{"formula": "joséite-A (Bi4TeS2)", "xc": "HSE06 with spin-orbit coupling", "HSE06+SOC band gap [eV]": 0.00}
{"formula": "orthorhombic LiSc2O3", "sg": "Cmmm", "xc": "r2SCAN, from the optical spectrum", "Drude plasma frequency [eV]": 4.58}
{"formula": "RbThTeF3", "sg": "P3m1", "case": "wavelength: 1064", "xc": "crystal optics for second-harmonic generation (r2SCAN's bands, shifted to HSE06's gap)", "spatial walk-off in the optimum phase-matching direction for SHG of 1064 nm light [degrees]": 9.0, "refractive-index anisotropy at 1064 nm": 0.267, "min. phase-matched λ2ω [nm]": 400}
{"formula": "trigonal CdIn2S4", "sg": "P-3m1", "xc": "r2SCAN meta-GGA", "total magnetic moment per atom [μ_B/atom]": 0.00}